DFT results

TiNi6Si (#225) | r2SCAN | theoretical density 8.17 g/cm³ | energy above the lowest-energy combination of other phases 48 meV/atom | E_coh 5.06 eV/atom | DOS at EF 0.25 per eV per atom